{"formula": "AgCuAl", "sg": "Imm2, no. 44", "xc": "TPSS", "density of states N(E) averaged over approximately E_F ± 0.4 eV [states/eV per atom]": 0.226}
{"formula": "Zr4CN3", "sg": "C2/m, no. 12", "case": "neutral C on the N site (C_{N}) (site 2 of 2), 32-atom cell", "xc": "LDA", "density of states N(E) averaged over approximately E_F ± 0.4 eV [states/eV per atom]": 0.286}
{"formula": "TbAl4", "sg": "Imma, no. 74", "xc": "PBEsol", "remark": "doubtful", "density of states N(E) averaged over approximately E_F ± 0.4 eV [states/eV per atom]": 1.316, "spin polarization near the Fermi level [%]": -77.36}
{"formula": "D019 Ti3Sn", "xc": "LDA", "density of states N(E) averaged over approximately E_F ± 0.4 eV [states/eV per atom]": 1.198}
{"formula": "Zr2CN", "sg": "P4/mmm, no. 123", "case": "neutral C vacancy (V_{C}), 32-atom cell", "xc": "r2SCAN", "density of states N(E) averaged over approximately E_F ± 0.4 eV [states/eV per atom]": 0.255}
{"formula": "Nb2WV3C3", "sg": "R3, no. 146", "xc": "vdW-DF-cx", "remark": "doubtful: the average over energy may be far from the value at the Fermi level itself, and can even change the other way", "density of states N(E) averaged over approximately E_F ± 0.4 eV [states/eV per atom]": 0.519}
{"formula": "TaSnS2Se2", "sg": "Pm, no. 6", "case": "Cl-for-Se substitution (Cl_{Se}) (next to 2 Sn and 1 Ta), 1 in 8", "xc": "rev-vdW-DF2", "density of states N(E) averaged over approximately E_F ± 0.4 eV [states/eV per atom]": 0.306}
{"formula": "ordered Si0.5Sn0.5", "sg": "P3m1, no. 156", "case": "As-for-Sn substitution (As_{Sn}) (next to 3 Si and 1 Sn), 1 in 12", "xc": "PBE", "density of states N(E) averaged over approximately E_F ± 0.4 eV [states/eV per atom]": 0.260}
{"formula": "cobalt monoboride", "sg": "Pnma, no. 62", "xc": "PBE", "density of states N(E) averaged over approximately E_F ± 0.4 eV [states/eV per atom]": 0.311}
{"formula": "ordered TiSi0.5Ge0.5", "sg": "C2/m, no. 12", "case": "under +2.4% of biaxial strain in the (001) plane (on the ordered crystal's own axes)", "xc": "WC", "density of states N(E) averaged over approximately E_F ± 0.4 eV [states/eV per atom]": 0.613}
{"formula": "Sr5Si2Se", "sg": "P4/mmm, no. 123", "case": "neutral Se on the Si site (Se_{Si}), 32-atom cell", "xc": "AM05", "density of states N(E) averaged over approximately E_F ± 0.4 eV [states/eV per atom]": 0.512}
{"formula": "CoNiSi", "sg": "Pmn21", "xc": "PBE", "density of states N(E) averaged over approximately E_F ± 0.4 eV [states/eV per atom]": 0.755}
{"formula": "TiTaAlC", "sg": "P-3m1, no. 164", "case": "neutral Al on the C site (Al_{C}) (next to 6 Ti), 32-atom cell", "xc": "PBEsol", "density of states N(E) averaged over approximately E_F ± 0.4 eV [states/eV per atom]": 0.393}
{"formula": "SnPtSSe3", "sg": "P3m1, no. 156", "case": "neutral Sn vacancy (V_{Sn}), 24-atom cell", "xc": "PBE", "density of states N(E) averaged over approximately E_F ± 0.4 eV [states/eV per atom]": 0.467}
{"formula": "Pt3TeSe5", "sg": "P3m1, no. 156", "case": "Al-for-Pt substitution (Al_{Pt}) (site 2 of 3), 1 in 12", "xc": "rev-vdW-DF2", "density of states N(E) averaged over approximately E_F ± 0.4 eV [states/eV per atom]": 0.263}
{"formula": "MnFeNi", "sg": "I4mm, no. 107", "xc": "r2SCAN", "density of states N(E) averaged over approximately E_F ± 0.4 eV [states/eV per atom]": 0.649, "largest atomic spin magnetic moment [μ_B]": 3.260}
{"formula": "TaAl", "sg": "P4/mmm, no. 123", "case": "neutral Ta self-interstitial (Ta_{i}), 32-atom cell", "xc": "LDA", "density of states N(E) averaged over approximately E_F ± 0.4 eV [states/eV per atom]": 0.529}
{"formula": "ScCu2", "sg": "I4/mmm, no. 139", "case": "Ag-for-Cu substitution (Ag_{Cu}), 1 in 18", "xc": "revPBE", "density of states N(E) averaged over approximately E_F ± 0.4 eV [states/eV per atom]": 0.398}
{"formula": "MgCu5S6", "sg": "Cm, no. 8", "case": "Al-for-Cu substitution (Al_{Cu}) (site 1 of 5), 20% Al", "xc": "RPBE", "density of states N(E) averaged over approximately E_F ± 0.4 eV [states/eV per atom]": 0.626}
{"formula": "PtTe", "sg": "R-3m, no. 166", "case": "neutral Te vacancy (V_{Te}), 28-atom cell", "xc": "PBE", "density of states N(E) averaged over approximately E_F ± 0.4 eV [states/eV per atom]": 0.502}
{"formula": "HfTi2N3", "sg": "P-3m1", "case": "neutral N vacancy (next to 6 Ti), 24-atom cell", "xc": "PBE", "density of states N(E) averaged over approximately E_F ± 0.4 eV [states/eV per atom]": 0.424}
{"formula": "AlB2-type TaB2", "sg": "P6/mmm", "case": "Nb substituting for Ta, 25% Nb", "xc": "PBE", "density of states N(E) averaged over approximately E_F ± 0.4 eV [states/eV per atom]": 0.329}
{"formula": "ordered PtS0.5SeTe0.5", "sg": "Pm, no. 6", "xc": "PBE", "density of states N(E) averaged over approximately E_F ± 0.4 eV [states/eV per atom]": 0.293}
{"formula": "ZrSeTe", "sg": "P-3m1, no. 164", "case": "Cl-for-Se substitution (Cl_{Se}), 1 in 8", "xc": "PBE+D3(BJ)", "density of states N(E) averaged over approximately E_F ± 0.4 eV [states/eV per atom]": 0.309}